Computed values

Q: What does DFT-r2SCAN give for O-site N neighboring interstitial H in C-type Y$_{2}$O$_{3}$ (charge 0, C1 symmetry, atom: the defect's H, with 1 N and 3 Y as neighbours)?
A: The largest wavenumber from the one-atom partial Hessian (rest of the lattice frozen) is 3172 cm⁻¹, the Einstein wavenumber along the intermediate principal axis (all other atoms fixed) is 886 cm⁻¹ and the single-atom vibrational frequency in the softest direction with all other atoms frozen is 694 cm⁻¹.

Task: estimate the DFT-r2SCAN result for the Ca vacancy neighboring interstitial H in cubic CaF$_{2}$ (charge -1, C2v symmetry, atom: the defect's H, with 2 F and 1 Ca as neighbours).
Answer: largest wavenumber from the one-atom partial Hessian (rest of the lattice frozen) 1399 cm⁻¹, Einstein wavenumber along the intermediate principal axis (all other atoms fixed) 1232 cm⁻¹ and single-atom vibrational frequency in the softest direction with all other atoms frozen 1177 cm⁻¹

Q: What does DFT-r2SCAN give for Hf-site La neighboring a Si-on-Hf antisite defect in hafnon (HfSiO$_{4}$) (charge -2, C1 symmetry, atom: the defect's Si, with 3 O as neighbours)?
A: The largest wavenumber from the one-atom partial Hessian (rest of the lattice frozen) is 497 cm⁻¹, the Einstein wavenumber along the intermediate principal axis (all other atoms fixed) is 405 cm⁻¹ and the single-atom vibrational frequency in the softest direction with all other atoms frozen is 376 cm⁻¹.

Q: What does DFT-r2SCAN give for O-site C neighboring Hf-site Sc in o-HfO$_{2}$ (Pca2$_{1}$) (charge +2, at a 3-fold site of O, C1 symmetry, atom: the defect's C, with 2 O, 1 Sc and 1 Hf as neighbours)?
A: The largest wavenumber from the one-atom partial Hessian (rest of the lattice frozen) is 920 cm⁻¹, the Einstein wavenumber along the intermediate principal axis (all other atoms fixed) is 722 cm⁻¹ and the single-atom vibrational frequency in the softest direction with all other atoms frozen is 540 cm⁻¹.

Task: estimate the PBEsol at r2SCAN's lattice result for C-site Cl neighboring Si-site Sc in 4H-SiC (P6$_{3}$mc) (4H polytype, charge -2, C1 symmetry, atom: the defect's Cl, with 3 Si and 1 Sc as neighbours).
Answer: largest wavenumber from the one-atom partial Hessian (rest of the lattice frozen) 346 cm⁻¹

Task: estimate the DFT-r2SCAN result for a N-on-Ga antisite defect in wurtzite GaN (P6$_{3}$mc) (charge +3, Cs symmetry, atom: the defect's N, with 3 N as neighbours).
Answer: largest wavenumber from the one-atom partial Hessian (rest of the lattice frozen) 948 cm⁻¹, Einstein wavenumber along the intermediate principal axis (all other atoms fixed) 802 cm⁻¹ and single-atom vibrational frequency in the softest direction with all other atoms frozen 645 cm⁻¹

Task: estimate the RPBE at r2SCAN's lattice result for N-site C neighboring N-site O in wurtzite AlN (P6$_{3}$mc) (charge 0, Cs symmetry, atom: the defect's C, with 4 Al as neighbours).
Answer: largest wavenumber from the one-atom partial Hessian (rest of the lattice frozen) 780 cm⁻¹

Q: What does RPBE give for a N-on-B antisite defect neighboring the B vacancy in h-BN (P6$_{3}$/mmc) (at the measured lattice, charge +2, C2v symmetry, atom: the other of the defect's two N, with 1 N and 2 B as neighbours) (remark: the defect's name may not fit its relaxed structure)?
A: The largest wavenumber from the one-atom partial Hessian (rest of the lattice frozen) is 1029 cm⁻¹.

Q: What does RPBE at r2SCAN's lattice give for N on C's site next to a vacancy of C in C (Fd-3m) (charge -1, C3v symmetry, atom: the defect's N, with 3 C as neighbours)?
A: The largest wavenumber from the one-atom partial Hessian (rest of the lattice frozen) is 926 cm⁻¹.

Task: estimate the DFT-r2SCAN result for Zn-site Ga neighboring Zn-site Na in B4 ZnO (charge 0, C1 symmetry, atom: the defect's Na, with 4 O as neighbours) (remark: the defect has a further local mode, which wasn't calculated).
Answer: largest wavenumber from the one-atom partial Hessian (rest of the lattice frozen) 299 cm⁻¹, Einstein wavenumber along the intermediate principal axis (all other atoms fixed) 282 cm⁻¹ and single-atom vibrational frequency in the softest direction with all other atoms frozen 267 cm⁻¹

Q: What does RPBE at r2SCAN's lattice give for a substitutional S dopant neighboring a substitutional Te dopant in Si-I (charge +1, nearly C3v symmetry, atom: the defect's S, with 3 Si as neighbours)?
A: The Einstein wavenumber ν̃_E in the stiffest direction with the remaining atoms held fixed (supercell of 64 sites, one k-point) is 291 cm⁻¹.

Q: What does DFT-r2SCAN give for N on As's site next to a vacancy of As in zinc-blende GaAs (F-43m) (charge +1, C1 symmetry, atom: the defect's N, with 4 Ga as neighbours) (remark: the cell may be too small)?
A: The largest wavenumber from the one-atom partial Hessian (rest of the lattice frozen) is 502 cm⁻¹, the Einstein wavenumber along the intermediate principal axis (all other atoms fixed) is 424 cm⁻¹ and the single-atom vibrational frequency in the softest direction with all other atoms frozen is 397 cm⁻¹.

Task: estimate the DFT-r2SCAN result for interstitial F next to interstitial O in zinc-blende SiGe (F-43m) (an ordered alloy, charge +1, Cs symmetry, atom: the defect's F, with 1 Si and 1 Ge as neighbours).
Answer: largest wavenumber from the one-atom partial Hessian (rest of the lattice frozen) 576 cm⁻¹, Einstein wavenumber along the intermediate principal axis (all other atoms fixed) 253 cm⁻¹ and single-atom vibrational frequency in the softest direction with all other atoms frozen 158 cm⁻¹